DFT results

1. amorphous In-Ga oxide (In:Ga = 1:1), Ga atom (bonded to 5 O; 3.21 Å from the defect) at an O vacancy holding two H (charge +2; as one H on metal and a hydroxyl; the missing O was bonded to 1 In and 2 Ga; nearest metals In at 2.0 Å, Ga at 2.2 Å, Ga at 2.2 Å, Ga at 3.2 Å and In at 3.3 Å): DFT-r2SCAN (remark: not checked against measurements; a learned potential made the glass; the structure isn't a minimum in HSE06; without the cell's charged background, about 0.2 eV higher per unit of positive charge; with the core hole its sign may differ) initial-state Ga 1s core-level shift (CLS) from the mean Ga binding energy in the defect-free film -0.09 eV, Ga 1s binding energy shift in the initial-state approximation, relative to the same atom without the defect 0.06 eV
2. amorphous mixed oxide of indium, gallium and zinc in the atomic proportions 2:2:1, Ga atom (bonded to 4 O; 3.26 Å from the defect) at interstitial H (charge +1; as a hydroxyl; nearest metals Ga at 2.3 Å, Ga at 2.5 Å, Ga at 2.5 Å, In at 2.6 Å and Zn at 3.0 Å): DFT-r2SCAN (remark: not checked against measurements; a learned potential made the glass; without the cell's charged background, about 0.2 eV higher per unit of positive charge; with the core hole its sign may differ) initial-state Ga 1s core-level shift (CLS) from the mean Ga binding energy in the defect-free film 0.27 eV, Ga 1s binding energy shift in the initial-state approximation, relative to the same atom without the defect 0.20 eV
3. a-InGaZnO4 (cooling rate 270 K/ps), Ga atom (bonded to 4 O; 3.61 Å from the defect) at an O vacancy holding two H (charge +2; as one H on metal and a hydroxyl; the missing O was bonded to 2 In and 2 Zn; nearest metals Zn at 1.7 Å, Zn at 1.9 Å, In at 2.9 Å, In at 3.4 Å and Ga at 3.5 Å): DFT-r2SCAN (remark: not checked against measurements; a learned potential made the glass; includes a lasting rearrangement of the glass; without the cell's charged background, about 0.2 eV higher per unit of positive charge; with the core hole its sign may differ) initial-state Ga 1s core-level shift (CLS) from the mean Ga binding energy in the defect-free film -0.22 eV, Ga 1s binding energy shift in the initial-state approximation, relative to the same atom without the defect -0.11 eV
4. amorphous Ga2O3, Ga atom (bonded to 4 O; 3.52 Å from the defect) at interstitial H (charge -1; as a hydroxyl; nearest metals Ga at 2.6 Å, Ga at 2.6 Å, Ga at 2.8 Å, Ga at 2.9 Å and Ga at 3.1 Å): DFT-r2SCAN (remark: not checked against measurements; a learned potential made the glass; metals trap two of the electrons, and in HSE06 such forms are almost never as stable as charge +1; includes a lasting rearrangement of the glass; without the cell's charged background, about 0.2 eV higher per unit of positive charge; with the core hole its sign may differ) initial-state Ga 1s core-level shift (CLS) from the mean Ga binding energy in the defect-free film -0.03 eV, Ga 1s binding energy shift in the initial-state approximation, relative to the same atom without the defect 0.08 eV
5. amorphous In-Ga-Zn oxide (In:Ga:Zn = 1:3:2), Ga atom (bonded to 4 O; 3.63 Å from the defect) at an O vacancy holding two H (charge 0; as two H on metals; the missing O was bonded to 1 Ga and 3 Zn; nearest metals Ga at 1.8 Å, Zn at 2.0 Å, Zn at 2.2 Å, Zn at 2.2 Å and Ga at 3.0 Å): DFT-r2SCAN (remark: not checked against measurements; a learned potential made the glass; with the core hole its sign may differ) initial-state Ga 1s core-level shift (CLS) from the mean Ga binding energy in the defect-free film -0.05 eV, Ga 1s binding energy shift in the initial-state approximation, relative to the same atom without the defect 0.07 eV
6. amorphous ternary oxide containing indium and gallium in a mole ratio of 1 to 2, Ga atom (bonded to 4 O; 3.15 Å from the defect) at interstitial H (charge +1; as a hydroxyl; nearest metals Ga at 2.4 Å, Ga at 2.5 Å, In at 2.6 Å, In at 2.9 Å and In at 3.1 Å): DFT-r2SCAN (remark: not checked against measurements; a learned potential made the glass; without the cell's charged background, about 0.2 eV higher per unit of positive charge; with the core hole its sign may differ) initial-state Ga 1s core-level shift (CLS) from the mean Ga binding energy in the defect-free film 0.47 eV, Ga 1s binding energy shift in the initial-state approximation, relative to the same atom without the defect 0.43 eV
7. amorphous In-Ga-Zn oxide (In:Ga:Zn = 1:3:6), Ga atom (bonded to 4 O and 1 H; to 4 O without the defect; 1.90 Å from the defect) at an O vacancy holding one H (charge -1; as H on metal; the missing O was bonded to 2 Ga and 2 Zn; nearest metals Ga at 1.3 Å, Zn at 1.8 Å, Zn at 2.0 Å, Zn at 3.1 Å and Ga at 3.6 Å): DFT-r2SCAN (remark: not checked against measurements; a learned potential made the glass; metals trap two of the electrons, and in HSE06 such forms are almost never as stable as charge +1; includes a lasting rearrangement of the glass; without the cell's charged background, about 0.2 eV higher per unit of positive charge; with the core hole its sign may differ) initial-state Ga 1s core-level shift (CLS) from the mean Ga binding energy in the defect-free film -0.34 eV, Ga 1s binding energy shift in the initial-state approximation, relative to the same atom without the defect -0.05 eV
8. amorphous ternary oxide containing indium and gallium in a mole ratio of 3 to 1, Ga atom (bonded to 4 O; 3.16 Å from the defect) at an O vacancy holding two H (charge 0; as two H on metals; the missing O was bonded to 2 In and 2 Ga; nearest metals Ga at 2.1 Å, In at 2.1 Å, Ga at 2.2 Å, In at 2.5 Å and Ga at 3.3 Å): DFT-r2SCAN (remark: not checked against measurements; a learned potential made the glass; with the core hole its sign may differ) initial-state Ga 1s core-level shift (CLS) from the mean Ga binding energy in the defect-free film 0.00 eV, Ga 1s binding energy shift in the initial-state approximation, relative to the same atom without the defect 0.00 eV